Relaxed structures from a DFT study of these cases:
- a 2-atom In cluster on Rh(111)
- a single In adatom on Rh(111)
- a 3-atom In cluster on Rh(111)
- a 4-atom In cluster on Rh(111)
- a 5-atom In cluster on Rh(111)
- a 6-atom In cluster on Rh(111)

They can include metastable forms and reference structures, such as a clean host or a free molecule. Learned potentials proposed many of the starting structures, and made any amorphous part.

A slab (InRh64), relaxed in PBEsol with the first 32 atoms held:
65
Lattice="10.692 0 0 5.346 9.2596 0 0 0 25.047" pbc="T T F"
Rh 1.336 0.772 1.996
Rh 4.01 0.772 1.996
Rh 6.682 0.772 1.996
Rh 9.356 0.772 1.996
Rh 2.673 3.087 1.996
Rh 5.346 3.087 1.996
Rh 8.019 3.087 1.996
Rh 10.692 3.087 1.996
Rh 4.01 5.401 1.996
Rh 6.682 5.401 1.996
Rh 9.356 5.401 1.996
Rh 12.028 5.401 1.996
Rh 5.346 7.716 1.996
Rh 8.019 7.716 1.996
Rh 10.692 7.716 1.996
Rh 13.365 7.716 1.996
Rh 2.673 1.543 4.178
Rh 5.346 1.543 4.178
Rh 8.019 1.543 4.178
Rh 10.692 1.543 4.178
Rh 4.01 3.858 4.178
Rh 6.682 3.858 4.178
Rh 9.356 3.858 4.178
Rh 12.028 3.858 4.178
Rh 5.346 6.173 4.178
Rh 8.019 6.173 4.178
Rh 10.692 6.173 4.178
Rh 13.365 6.173 4.178
Rh 6.682 8.488 4.178
Rh 9.356 8.488 4.178
Rh 12.028 8.488 4.178
Rh 14.702 8.488 4.178
Rh 2.674 0.007 6.324
Rh 5.346 0.002 6.325
Rh 8.023 0.002 6.325
Rh 10.694 0.008 6.324
Rh 1.338 2.316 6.334
Rh 4.005 2.313 6.324
Rh 6.684 2.316 6.323
Rh 9.363 2.312 6.324
Rh 5.346 4.63 6.322
Rh 8.022 4.63 6.322
Rh 10.699 4.627 6.324
Rh 13.361 4.627 6.324
Rh 4.011 6.945 6.323
Rh 6.684 6.947 6.322
Rh 9.357 6.945 6.323
Rh 12.03 6.943 6.325
Rh 1.338 0.722 8.492
Rh 4.019 0.768 8.478
Rh 6.684 0.772 8.471
Rh 9.35 0.768 8.479
Rh 2.719 3.113 8.492
Rh 5.356 3.087 8.471
Rh 8.013 3.088 8.471
Rh 10.649 3.113 8.492
Rh 4.015 5.409 8.471
Rh 6.684 5.402 8.469
Rh 9.353 5.409 8.471
Rh 12.03 5.411 8.478
Rh 5.345 7.71 8.471
Rh 8.024 7.71 8.471
Rh 10.694 7.717 8.471
Rh 13.367 7.717 8.471
In 1.339 2.318 10.666

A slab (InRh64), relaxed in PBEsol with the first 32 atoms held:
65
Lattice="10.692 0 0 5.346 9.2596 0 0 0 25.047" pbc="T T F"
Rh 1.336 0.772 1.996
Rh 4.01 0.772 1.996
Rh 6.682 0.772 1.996
Rh 9.356 0.772 1.996
Rh 2.673 3.087 1.996
Rh 5.346 3.087 1.996
Rh 8.019 3.087 1.996
Rh 10.692 3.087 1.996
Rh 4.01 5.401 1.996
Rh 6.682 5.401 1.996
Rh 9.356 5.401 1.996
Rh 12.028 5.401 1.996
Rh 5.346 7.716 1.996
Rh 8.019 7.716 1.996
Rh 10.692 7.716 1.996
Rh 13.365 7.716 1.996
Rh 2.673 1.543 4.178
Rh 5.346 1.543 4.178
Rh 8.019 1.543 4.178
Rh 10.692 1.543 4.178
Rh 4.01 3.858 4.178
Rh 6.682 3.858 4.178
Rh 9.356 3.858 4.178
Rh 12.028 3.858 4.178
Rh 5.346 6.173 4.178
Rh 8.019 6.173 4.178
Rh 10.692 6.173 4.178
Rh 13.365 6.173 4.178
Rh 6.682 8.488 4.178
Rh 9.356 8.488 4.178
Rh 12.028 8.488 4.178
Rh 14.702 8.488 4.178
Rh 0.002 0.001 6.314
Rh 2.675 0.006 6.331
Rh 5.348 0.001 6.314
Rh 8.021 0 6.324
Rh 1.342 2.313 6.331
Rh 4.007 2.313 6.331
Rh 6.68 2.316 6.324
Rh 9.361 2.316 6.324
Rh 2.675 4.63 6.314
Rh 5.346 4.627 6.324
Rh 8.021 4.631 6.322
Rh 10.696 4.627 6.324
Rh 4.011 6.946 6.324
Rh 6.686 6.949 6.324
Rh 9.355 6.949 6.324
Rh 12.03 6.946 6.324
Rh 1.313 0.758 8.496
Rh 4.037 0.759 8.496
Rh 6.689 0.772 8.469
Rh 9.353 0.773 8.47
Rh 2.675 3.116 8.496
Rh 5.357 3.093 8.48
Rh 8.021 3.088 8.47
Rh 10.684 3.093 8.48
Rh 4.013 5.406 8.469
Rh 6.685 5.402 8.47
Rh 9.357 5.402 8.47
Rh 12.028 5.406 8.47
Rh 5.346 7.713 8.469
Rh 8.021 7.706 8.48
Rh 10.696 7.713 8.47
Rh 13.367 7.717 8.471
In 2.672 1.542 10.696

A slab (InRh64, net moment 1 μB), relaxed in r2SCAN+rVV10 with the first 32 atoms held:
65
Lattice="10.7147 0 0 5.3573 9.2792 0 0 0 25.1" pbc="T T F"
Rh 1.339 0.774 2
Rh 4.019 0.774 2
Rh 6.696 0.774 2
Rh 9.376 0.774 2
Rh 2.679 3.093 2
Rh 5.357 3.093 2
Rh 8.036 3.093 2
Rh 10.715 3.093 2
Rh 4.019 5.412 2
Rh 6.696 5.412 2
Rh 9.376 5.412 2
Rh 12.054 5.412 2
Rh 5.357 7.732 2
Rh 8.036 7.732 2
Rh 10.715 7.732 2
Rh 13.393 7.732 2
Rh 2.679 1.546 4.187
Rh 5.357 1.546 4.187
Rh 8.036 1.546 4.187
Rh 10.715 1.546 4.187
Rh 4.019 3.866 4.187
Rh 6.696 3.866 4.187
Rh 9.376 3.866 4.187
Rh 12.054 3.866 4.187
Rh 5.357 6.186 4.187
Rh 8.036 6.186 4.187
Rh 10.715 6.186 4.187
Rh 13.393 6.186 4.187
Rh 6.696 8.506 4.187
Rh 9.376 8.506 4.187
Rh 12.054 8.506 4.187
Rh 14.733 8.506 4.187
Rh 2.679 0.006 6.34
Rh 5.355 0.001 6.344
Rh 8.037 0.001 6.344
Rh 10.714 0.006 6.34
Rh 1.339 2.319 6.347
Rh 4.013 2.316 6.34
Rh 6.696 2.32 6.342
Rh 9.38 2.316 6.34
Rh 5.356 4.639 6.34
Rh 8.037 4.638 6.339
Rh 10.72 4.637 6.34
Rh 13.387 4.637 6.34
Rh 4.018 6.959 6.342
Rh 6.696 6.96 6.339
Rh 9.374 6.959 6.342
Rh 12.054 6.957 6.344
Rh 1.339 0.724 8.516
Rh 4.022 0.77 8.506
Rh 6.696 0.773 8.501
Rh 9.37 0.77 8.506
Rh 2.721 3.117 8.516
Rh 5.362 3.093 8.499
Rh 8.031 3.093 8.499
Rh 10.671 3.117 8.516
Rh 4.021 5.417 8.499
Rh 6.696 5.412 8.498
Rh 9.372 5.416 8.499
Rh 12.054 5.418 8.506
Rh 5.355 7.728 8.499
Rh 8.037 7.728 8.499
Rh 10.714 7.732 8.501
Rh 13.393 7.732 8.501
In 1.339 2.32 10.685

A slab (InRh64), relaxed in RPBE with the first 32 atoms held:
65
Lattice="10.9002 0 0 5.4501 9.4399 0 0 0 25.5347" pbc="T T F"
Rh 1.362 0.787 2.035
Rh 4.088 0.787 2.035
Rh 6.812 0.787 2.035
Rh 9.538 0.787 2.035
Rh 2.725 3.147 2.035
Rh 5.45 3.147 2.035
Rh 8.175 3.147 2.035
Rh 10.9 3.147 2.035
Rh 4.088 5.506 2.035
Rh 6.812 5.506 2.035
Rh 9.538 5.506 2.035
Rh 12.262 5.506 2.035
Rh 5.45 7.866 2.035
Rh 8.175 7.866 2.035
Rh 10.9 7.866 2.035
Rh 13.625 7.866 2.035
Rh 2.725 1.573 4.259
Rh 5.45 1.573 4.259
Rh 8.175 1.573 4.259
Rh 10.9 1.573 4.259
Rh 4.088 3.933 4.259
Rh 6.812 3.933 4.259
Rh 9.538 3.933 4.259
Rh 12.262 3.933 4.259
Rh 5.45 6.293 4.259
Rh 8.175 6.293 4.259
Rh 10.9 6.293 4.259
Rh 13.625 6.293 4.259
Rh 6.812 8.653 4.259
Rh 9.538 8.653 4.259
Rh 12.262 8.653 4.259
Rh 14.988 8.653 4.259
Rh 2.723 0.007 6.441
Rh 5.447 0.001 6.442
Rh 8.176 0 6.442
Rh 10.901 0.007 6.441
Rh 4.08 2.356 6.441
Rh 6.812 2.359 6.44
Rh 9.544 2.357 6.441
Rh 5.447 4.718 6.439
Rh 8.176 4.718 6.439
Rh 10.906 4.715 6.441
Rh 13.618 4.715 6.441
Rh 4.087 7.079 6.44
Rh 6.812 7.081 6.439
Rh 9.537 7.079 6.44
Rh 12.262 7.077 6.442
Rh 1.362 2.359 6.453
Rh 4.093 0.782 8.637
Rh 6.812 0.786 8.632
Rh 9.53 0.782 8.637
Rh 5.455 3.147 8.631
Rh 8.169 3.147 8.631
Rh 4.09 5.51 8.631
Rh 6.812 5.506 8.629
Rh 9.534 5.51 8.631
Rh 12.262 5.513 8.637
Rh 5.447 7.861 8.631
Rh 8.176 7.861 8.631
Rh 10.899 7.866 8.632
Rh 13.624 7.866 8.632
Rh 1.362 0.74 8.661
Rh 2.764 3.169 8.661
Rh 10.859 3.169 8.661
In 1.362 2.36 10.926

A slab (In2Rh64), relaxed in PBEsol with the first 32 atoms held:
66
Lattice="10.692 0 0 5.346 9.2596 0 0 0 25.047" pbc="T T F"
Rh 1.336 0.772 1.996
Rh 4.01 0.772 1.996
Rh 6.682 0.772 1.996
Rh 9.356 0.772 1.996
Rh 2.673 3.087 1.996
Rh 5.346 3.087 1.996
Rh 8.019 3.087 1.996
Rh 10.692 3.087 1.996
Rh 4.01 5.401 1.996
Rh 6.682 5.401 1.996
Rh 9.356 5.401 1.996
Rh 12.028 5.401 1.996
Rh 5.346 7.716 1.996
Rh 8.019 7.716 1.996
Rh 10.692 7.716 1.996
Rh 13.365 7.716 1.996
Rh 2.673 1.543 4.178
Rh 5.346 1.543 4.178
Rh 8.019 1.543 4.178
Rh 10.692 1.543 4.178
Rh 4.01 3.858 4.178
Rh 6.682 3.858 4.178
Rh 9.356 3.858 4.178
Rh 12.028 3.858 4.178
Rh 5.346 6.173 4.178
Rh 8.019 6.173 4.178
Rh 10.692 6.173 4.178
Rh 13.365 6.173 4.178
Rh 6.682 8.488 4.178
Rh 9.356 8.488 4.178
Rh 12.028 8.488 4.178
Rh 14.702 8.488 4.178
Rh 0.003 0 6.316
Rh 5.347 0 6.325
Rh 8.018 0.005 6.334
Rh 4.019 2.31 6.328
Rh 6.686 2.311 6.333
Rh 9.352 2.312 6.333
Rh 12.027 2.314 6.324
Rh 2.673 4.63 6.323
Rh 5.348 4.627 6.325
Rh 8.021 4.633 6.316
Rh 10.69 4.628 6.325
Rh 6.686 6.947 6.328
Rh 14.699 6.948 6.324
Rh 9.356 6.951 6.324
Rh 12.03 6.956 6.328
Rh 8.025 9.256 6.324
Rh 1.335 0.772 8.468
Rh 3.971 0.791 8.498
Rh 6.695 0.779 8.494
Rh 9.381 0.758 8.504
Rh 2.67 3.092 8.472
Rh 5.335 3.104 8.485
Rh 8.02 3.117 8.497
Rh 10.703 3.092 8.479
Rh 4.01 5.402 8.47
Rh 6.68 5.404 8.473
Rh 9.355 5.399 8.47
Rh 12.031 5.396 8.473
Rh 5.348 7.713 8.47
Rh 8.011 7.712 8.48
Rh 10.69 7.672 8.496
Rh 13.375 7.698 8.485
In 8.073 1.589 10.723
In 10.642 9.228 10.701

A slab (In2Rh64), relaxed in PBEsol with the first 32 atoms held:
66
Lattice="10.692 0 0 5.346 9.2596 0 0 0 25.047" pbc="T T F"
Rh 1.336 0.772 1.996
Rh 4.01 0.772 1.996
Rh 6.682 0.772 1.996
Rh 9.356 0.772 1.996
Rh 2.673 3.087 1.996
Rh 5.346 3.087 1.996
Rh 8.019 3.087 1.996
Rh 10.692 3.087 1.996
Rh 4.01 5.401 1.996
Rh 6.682 5.401 1.996
Rh 9.356 5.401 1.996
Rh 12.028 5.401 1.996
Rh 5.346 7.716 1.996
Rh 8.019 7.716 1.996
Rh 10.692 7.716 1.996
Rh 13.365 7.716 1.996
Rh 2.673 1.543 4.178
Rh 5.346 1.543 4.178
Rh 8.019 1.543 4.178
Rh 10.692 1.543 4.178
Rh 4.01 3.858 4.178
Rh 6.682 3.858 4.178
Rh 9.356 3.858 4.178
Rh 12.028 3.858 4.178
Rh 5.346 6.173 4.178
Rh 8.019 6.173 4.178
Rh 10.692 6.173 4.178
Rh 13.365 6.173 4.178
Rh 6.682 8.488 4.178
Rh 9.356 8.488 4.178
Rh 12.028 8.488 4.178
Rh 14.702 8.488 4.178
Rh 0.004 0.008 6.337
Rh 2.67 0.003 6.327
Rh 5.347 0.001 6.326
Rh 1.333 2.309 6.337
Rh 4.005 2.313 6.324
Rh 6.686 2.315 6.323
Rh 9.369 2.308 6.323
Rh 5.346 4.632 6.322
Rh 8.022 4.63 6.323
Rh 10.699 4.628 6.323
Rh 13.363 4.628 6.325
Rh 9.356 6.945 6.326
Rh 12.034 6.943 6.329
Rh 14.702 6.95 6.325
Rh 6.684 6.952 6.324
Rh 13.371 9.257 6.323
Rh 1.363 0.759 8.519
Rh 4.023 0.768 8.476
Rh 6.678 0.772 8.471
Rh 9.312 0.792 8.493
Rh 2.721 3.11 8.492
Rh 5.357 3.087 8.469
Rh 8.012 3.093 8.473
Rh 10.654 3.117 8.493
Rh 4.013 5.401 8.472
Rh 6.689 5.395 8.47
Rh 9.355 5.408 8.471
Rh 12.03 5.409 8.481
Rh 5.351 7.667 8.492
Rh 8.03 7.709 8.475
Rh 10.693 7.718 8.473
Rh 13.361 7.714 8.482
In 12.113 2.506 10.71
In 15.92 9.098 10.71

A slab (In2Rh64, net moment 1.7 μB), relaxed in r2SCAN+rVV10 with the first 32 atoms held:
66
Lattice="10.7147 0 0 5.3573 9.2792 0 0 0 25.1" pbc="T T F"
Rh 1.339 0.774 2
Rh 4.019 0.774 2
Rh 6.696 0.774 2
Rh 9.376 0.774 2
Rh 2.679 3.093 2
Rh 5.357 3.093 2
Rh 8.036 3.093 2
Rh 10.715 3.093 2
Rh 4.019 5.412 2
Rh 6.696 5.412 2
Rh 9.376 5.412 2
Rh 12.054 5.412 2
Rh 5.357 7.732 2
Rh 8.036 7.732 2
Rh 10.715 7.732 2
Rh 13.393 7.732 2
Rh 2.679 1.546 4.187
Rh 5.357 1.546 4.187
Rh 8.036 1.546 4.187
Rh 10.715 1.546 4.187
Rh 4.019 3.866 4.187
Rh 6.696 3.866 4.187
Rh 9.376 3.866 4.187
Rh 12.054 3.866 4.187
Rh 5.357 6.186 4.187
Rh 8.036 6.186 4.187
Rh 10.715 6.186 4.187
Rh 13.393 6.186 4.187
Rh 6.696 8.506 4.187
Rh 9.376 8.506 4.187
Rh 12.054 8.506 4.187
Rh 14.733 8.506 4.187
Rh 5.357 0 6.338
Rh 8.034 0.003 6.349
Rh 4.028 2.316 6.345
Rh 6.699 2.316 6.349
Rh 9.371 2.317 6.345
Rh 12.052 2.319 6.343
Rh 2.678 4.639 6.343
Rh 5.358 4.635 6.344
Rh 8.037 4.643 6.331
Rh 10.713 4.638 6.343
Rh 6.699 6.961 6.349
Rh 9.373 6.964 6.34
Rh 12.055 6.97 6.345
Rh 14.73 6.962 6.344
Rh 5.361 9.278 6.331
Rh 8.039 9.275 6.34
Rh 1.337 0.773 8.497
Rh 3.979 0.792 8.518
Rh 6.708 0.779 8.524
Rh 9.399 0.76 8.522
Rh 2.675 3.095 8.501
Rh 5.348 3.107 8.513
Rh 8.036 3.12 8.523
Rh 10.72 3.096 8.507
Rh 4.017 5.412 8.5
Rh 6.695 5.413 8.5
Rh 9.374 5.41 8.496
Rh 12.054 5.408 8.501
Rh 5.356 7.731 8.501
Rh 8.029 7.728 8.509
Rh 10.711 7.69 8.519
Rh 13.401 7.717 8.513
In 8.102 1.586 10.742
In 10.652 9.243 10.718

A slab (In2Rh64), relaxed in RPBE with the first 32 atoms held:
66
Lattice="10.9002 0 0 5.4501 9.4399 0 0 0 25.5347" pbc="T T F"
Rh 1.362 0.787 2.035
Rh 4.088 0.787 2.035
Rh 6.812 0.787 2.035
Rh 9.538 0.787 2.035
Rh 2.725 3.147 2.035
Rh 5.45 3.147 2.035
Rh 8.175 3.147 2.035
Rh 10.9 3.147 2.035
Rh 4.088 5.506 2.035
Rh 6.812 5.506 2.035
Rh 9.538 5.506 2.035
Rh 12.262 5.506 2.035
Rh 5.45 7.866 2.035
Rh 8.175 7.866 2.035
Rh 10.9 7.866 2.035
Rh 13.625 7.866 2.035
Rh 2.725 1.573 4.259
Rh 5.45 1.573 4.259
Rh 8.175 1.573 4.259
Rh 10.9 1.573 4.259
Rh 4.088 3.933 4.259
Rh 6.812 3.933 4.259
Rh 9.538 3.933 4.259
Rh 12.262 3.933 4.259
Rh 5.45 6.293 4.259
Rh 8.175 6.293 4.259
Rh 10.9 6.293 4.259
Rh 13.625 6.293 4.259
Rh 6.812 8.653 4.259
Rh 9.538 8.653 4.259
Rh 12.262 8.653 4.259
Rh 14.988 8.653 4.259
Rh 0.002 0 6.432
Rh 5.452 0.001 6.447
Rh 4.098 2.354 6.442
Rh 9.532 2.357 6.447
Rh 12.26 2.358 6.44
Rh 2.725 4.72 6.44
Rh 5.452 4.715 6.442
Rh 8.176 4.721 6.432
Rh 10.898 4.719 6.44
Rh 6.815 7.082 6.445
Rh 9.537 7.086 6.441
Rh 12.263 7.091 6.442
Rh 14.985 7.084 6.442
Rh 8.181 9.436 6.441
Rh 8.17 0.005 6.454
Rh 6.815 2.352 6.455
Rh 1.359 0.788 8.63
Rh 2.721 3.149 8.631
Rh 5.438 3.163 8.643
Rh 10.909 3.152 8.635
Rh 4.087 5.506 8.629
Rh 6.811 5.507 8.629
Rh 9.537 5.503 8.628
Rh 12.263 5.501 8.63
Rh 13.633 7.847 8.642
Rh 5.449 7.864 8.631
Rh 8.166 7.862 8.638
Rh 4.05 0.805 8.657
Rh 6.825 0.793 8.697
Rh 9.558 0.775 8.66
Rh 8.175 3.169 8.663
Rh 10.898 7.825 8.658
In 8.295 1.639 10.984
In 10.786 9.374 10.956

A slab (In3Rh64), relaxed in PBEsol with the first 32 atoms held:
67
Lattice="10.692 0 0 5.346 9.2596 0 0 0 25.047" pbc="T T F"
Rh 1.336 0.772 1.996
Rh 4.01 0.772 1.996
Rh 6.682 0.772 1.996
Rh 9.356 0.772 1.996
Rh 2.673 3.087 1.996
Rh 5.346 3.087 1.996
Rh 8.019 3.087 1.996
Rh 10.692 3.087 1.996
Rh 4.01 5.401 1.996
Rh 6.682 5.401 1.996
Rh 9.356 5.401 1.996
Rh 12.028 5.401 1.996
Rh 5.346 7.716 1.996
Rh 8.019 7.716 1.996
Rh 10.692 7.716 1.996
Rh 13.365 7.716 1.996
Rh 2.673 1.543 4.178
Rh 5.346 1.543 4.178
Rh 8.019 1.543 4.178
Rh 10.692 1.543 4.178
Rh 4.01 3.858 4.178
Rh 6.682 3.858 4.178
Rh 9.356 3.858 4.178
Rh 12.028 3.858 4.178
Rh 5.346 6.173 4.178
Rh 8.019 6.173 4.178
Rh 10.692 6.173 4.178
Rh 13.365 6.173 4.178
Rh 6.682 8.488 4.178
Rh 9.356 8.488 4.178
Rh 12.028 8.488 4.178
Rh 14.702 8.488 4.178
Rh 2.674 0.005 6.324
Rh 10.693 0.006 6.324
Rh 4.006 2.318 6.327
Rh 6.684 2.319 6.327
Rh 9.361 2.318 6.327
Rh 12.03 2.327 6.337
Rh 5.343 4.628 6.323
Rh 8.024 4.628 6.323
Rh 10.704 4.625 6.337
Rh 13.356 4.624 6.336
Rh 6.684 6.945 6.319
Rh 9.361 6.943 6.323
Rh 12.03 6.94 6.327
Rh 14.699 6.943 6.323
Rh 10.69 9.258 6.327
Rh 13.37 9.258 6.327
Rh 1.338 0.723 8.489
Rh 4.021 0.765 8.477
Rh 6.684 0.773 8.471
Rh 9.348 0.765 8.477
Rh 2.709 3.068 8.523
Rh 5.36 3.083 8.476
Rh 8.009 3.083 8.477
Rh 10.661 3.068 8.524
Rh 4.055 5.427 8.489
Rh 6.684 5.403 8.468
Rh 9.314 5.427 8.489
Rh 12.03 5.441 8.523
Rh 5.349 7.717 8.468
Rh 8.02 7.717 8.468
Rh 10.692 7.73 8.477
Rh 13.369 7.73 8.476
In 1.345 2.05 10.743
In 2.903 4.765 10.742
In 10.464 4.764 10.743

A slab (In3Rh64), relaxed in PBEsol with the first 32 atoms held:
67
Lattice="10.692 0 0 5.346 9.2596 0 0 0 25.047" pbc="T T F"
Rh 1.336 0.772 1.996
Rh 4.01 0.772 1.996
Rh 6.682 0.772 1.996
Rh 9.356 0.772 1.996
Rh 2.673 3.087 1.996
Rh 5.346 3.087 1.996
Rh 8.019 3.087 1.996
Rh 10.692 3.087 1.996
Rh 4.01 5.401 1.996
Rh 6.682 5.401 1.996
Rh 9.356 5.401 1.996
Rh 12.028 5.401 1.996
Rh 5.346 7.716 1.996
Rh 8.019 7.716 1.996
Rh 10.692 7.716 1.996
Rh 13.365 7.716 1.996
Rh 2.673 1.543 4.178
Rh 5.346 1.543 4.178
Rh 8.019 1.543 4.178
Rh 10.692 1.543 4.178
Rh 4.01 3.858 4.178
Rh 6.682 3.858 4.178
Rh 9.356 3.858 4.178
Rh 12.028 3.858 4.178
Rh 5.346 6.173 4.178
Rh 8.019 6.173 4.178
Rh 10.692 6.173 4.178
Rh 13.365 6.173 4.178
Rh 6.682 8.488 4.178
Rh 9.356 8.488 4.178
Rh 12.028 8.488 4.178
Rh 14.702 8.488 4.178
Rh 0.005 0 6.333
Rh 2.674 0.001 6.331
Rh 8.022 -0.001 6.324
Rh 4.002 2.31 6.33
Rh 6.684 2.315 6.325
Rh 9.365 2.311 6.328
Rh 12.028 2.318 6.326
Rh 5.347 4.632 6.324
Rh 8.021 4.64 6.328
Rh 10.697 4.633 6.324
Rh 13.357 4.629 6.329
Rh 6.685 6.949 6.333
Rh 9.358 6.942 6.326
Rh 12.024 6.937 6.329
Rh 14.699 6.943 6.319
Rh 10.684 9.256 6.33
Rh 1.336 0.761 8.493
Rh 4.032 0.784 8.488
Rh 6.688 0.776 8.471
Rh 9.337 0.773 8.483
Rh 2.711 3.108 8.502
Rh 5.353 3.089 8.471
Rh 8.014 3.083 8.474
Rh 10.661 3.103 8.498
Rh 4.014 5.404 8.471
Rh 6.674 5.384 8.483
Rh 9.354 5.366 8.499
Rh 12.036 5.406 8.488
Rh 5.321 7.702 8.507
Rh 8.009 7.721 8.493
Rh 10.73 7.738 8.502
Rh 13.369 7.719 8.471
In 12.036 2.376 10.705
In 9.411 6.922 10.706
In 6.628 8.457 10.743

A slab (In3Rh64, net moment 1.9 μB), relaxed in r2SCAN+rVV10 with the first 32 atoms held:
67
Lattice="10.7147 0 0 5.3573 9.2792 0 0 0 25.1" pbc="T T F"
Rh 1.339 0.774 2
Rh 4.019 0.774 2
Rh 6.696 0.774 2
Rh 9.376 0.774 2
Rh 2.679 3.093 2
Rh 5.357 3.093 2
Rh 8.036 3.093 2
Rh 10.715 3.093 2
Rh 4.019 5.412 2
Rh 6.696 5.412 2
Rh 9.376 5.412 2
Rh 12.054 5.412 2
Rh 5.357 7.732 2
Rh 8.036 7.732 2
Rh 10.715 7.732 2
Rh 13.393 7.732 2
Rh 2.679 1.546 4.187
Rh 5.357 1.546 4.187
Rh 8.036 1.546 4.187
Rh 10.715 1.546 4.187
Rh 4.019 3.866 4.187
Rh 6.696 3.866 4.187
Rh 9.376 3.866 4.187
Rh 12.054 3.866 4.187
Rh 5.357 6.186 4.187
Rh 8.036 6.186 4.187
Rh 10.715 6.186 4.187
Rh 13.393 6.186 4.187
Rh 6.696 8.506 4.187
Rh 9.376 8.506 4.187
Rh 12.054 8.506 4.187
Rh 14.733 8.506 4.187
Rh 2.68 0.004 6.339
Rh 10.713 0.004 6.339
Rh 4.015 2.321 6.343
Rh 6.696 2.323 6.349
Rh 9.378 2.321 6.343
Rh 5.354 4.636 6.339
Rh 8.039 4.636 6.339
Rh 6.696 6.959 6.337
Rh 9.38 6.958 6.339
Rh 12.053 6.955 6.343
Rh 14.728 6.958 6.339
Rh 10.711 9.277 6.349
Rh 13.396 9.277 6.349
Rh 12.054 2.332 6.352
Rh 10.725 4.633 6.352
Rh 13.382 4.633 6.351
Rh 1.339 0.724 8.51
Rh 4.025 0.767 8.504
Rh 6.696 0.773 8.505
Rh 9.367 0.766 8.504
Rh 5.366 3.089 8.504
Rh 8.026 3.089 8.504
Rh 4.06 5.437 8.511
Rh 6.696 5.413 8.495
Rh 9.333 5.437 8.51
Rh 5.357 7.732 8.495
Rh 8.035 7.732 8.495
Rh 10.712 7.742 8.504
Rh 13.395 7.742 8.504
Rh 2.71 3.075 8.55
Rh 10.683 3.074 8.551
Rh 12.053 5.449 8.55
In 1.342 2.048 10.763
In 2.912 4.776 10.763
In 10.479 4.774 10.763

A slab (In3Rh64), relaxed in RPBE with the first 32 atoms held:
67
Lattice="10.9002 0 0 5.4501 9.4399 0 0 0 25.5347" pbc="T T F"
Rh 1.362 0.787 2.035
Rh 4.088 0.787 2.035
Rh 6.812 0.787 2.035
Rh 9.538 0.787 2.035
Rh 2.725 3.147 2.035
Rh 5.45 3.147 2.035
Rh 8.175 3.147 2.035
Rh 10.9 3.147 2.035
Rh 4.088 5.506 2.035
Rh 6.812 5.506 2.035
Rh 9.538 5.506 2.035
Rh 12.262 5.506 2.035
Rh 5.45 7.866 2.035
Rh 8.175 7.866 2.035
Rh 10.9 7.866 2.035
Rh 13.625 7.866 2.035
Rh 2.725 1.573 4.259
Rh 5.45 1.573 4.259
Rh 8.175 1.573 4.259
Rh 10.9 1.573 4.259
Rh 4.088 3.933 4.259
Rh 6.812 3.933 4.259
Rh 9.538 3.933 4.259
Rh 12.262 3.933 4.259
Rh 5.45 6.293 4.259
Rh 8.175 6.293 4.259
Rh 10.9 6.293 4.259
Rh 13.625 6.293 4.259
Rh 6.812 8.653 4.259
Rh 9.538 8.653 4.259
Rh 12.262 8.653 4.259
Rh 14.988 8.653 4.259
Rh 2.725 0.006 6.44
Rh 10.9 0.006 6.44
Rh 4.08 2.364 6.447
Rh 6.812 2.363 6.444
Rh 9.545 2.364 6.447
Rh 5.444 4.716 6.44
Rh 8.18 4.716 6.439
Rh 6.812 7.079 6.435
Rh 9.543 7.077 6.439
Rh 12.262 7.071 6.447
Rh 14.982 7.077 6.44
Rh 10.897 9.438 6.444
Rh 13.628 9.438 6.444
Rh 12.262 2.374 6.456
Rh 10.913 4.712 6.457
Rh 13.612 4.712 6.456
Rh 1.362 0.742 8.65
Rh 4.096 0.779 8.635
Rh 6.812 0.786 8.631
Rh 9.529 0.779 8.635
Rh 5.46 3.143 8.635
Rh 8.164 3.143 8.635
Rh 4.126 5.528 8.65
Rh 6.812 5.508 8.626
Rh 9.498 5.529 8.649
Rh 5.451 7.865 8.626
Rh 8.173 7.865 8.626
Rh 10.898 7.877 8.635
Rh 13.627 7.877 8.635
Rh 2.755 3.129 8.705
Rh 10.869 3.128 8.705
Rh 12.262 5.542 8.705
In 1.364 2.041 10.991
In 3 4.88 10.991
In 10.623 4.878 10.991

A slab (In4Rh64), relaxed in PBEsol with the first 32 atoms held:
68
Lattice="10.692 0 0 5.346 9.2596 0 0 0 25.047" pbc="T T F"
Rh 1.336 0.772 1.996
Rh 4.01 0.772 1.996
Rh 6.682 0.772 1.996
Rh 9.356 0.772 1.996
Rh 2.673 3.087 1.996
Rh 5.346 3.087 1.996
Rh 8.019 3.087 1.996
Rh 10.692 3.087 1.996
Rh 4.01 5.401 1.996
Rh 6.682 5.401 1.996
Rh 9.356 5.401 1.996
Rh 12.028 5.401 1.996
Rh 5.346 7.716 1.996
Rh 8.019 7.716 1.996
Rh 10.692 7.716 1.996
Rh 13.365 7.716 1.996
Rh 2.673 1.543 4.178
Rh 5.346 1.543 4.178
Rh 8.019 1.543 4.178
Rh 10.692 1.543 4.178
Rh 4.01 3.858 4.178
Rh 6.682 3.858 4.178
Rh 9.356 3.858 4.178
Rh 12.028 3.858 4.178
Rh 5.346 6.173 4.178
Rh 8.019 6.173 4.178
Rh 10.692 6.173 4.178
Rh 13.365 6.173 4.178
Rh 6.682 8.488 4.178
Rh 9.356 8.488 4.178
Rh 12.028 8.488 4.178
Rh 14.702 8.488 4.178
Rh 2.674 0.005 6.328
Rh 5.347 0.005 6.329
Rh 1.342 2.314 6.33
Rh 4.01 2.317 6.34
Rh 6.679 2.314 6.331
Rh 9.356 2.318 6.328
Rh 2.68 4.632 6.326
Rh 5.341 4.632 6.327
Rh 8.013 4.625 6.329
Rh 10.699 4.625 6.329
Rh 4.01 6.94 6.332
Rh 6.68 6.947 6.324
Rh 12.032 6.947 6.324
Rh 9.356 6.95 6.326
Rh 5.345 9.256 6.322
Rh 13.367 9.255 6.322
Rh 1.311 0.75 8.497
Rh 6.71 0.75 8.498
Rh 4.01 0.763 8.534
Rh 9.356 0.771 8.471
Rh 2.656 3.082 8.494
Rh 5.366 3.082 8.494
Rh 8.038 3.088 8.486
Rh 10.676 3.088 8.486
Rh 4.011 5.426 8.539
Rh 6.72 5.428 8.495
Rh 9.357 5.405 8.473
Rh 11.994 5.428 8.495
Rh 5.347 7.722 8.476
Rh 8.025 7.712 8.476
Rh 10.688 7.712 8.477
Rh 13.366 7.722 8.476
In 5.55 4.681 10.747
In 13.165 4.685 10.747
In 2.472 1.51 10.755
In 5.54 1.504 10.754
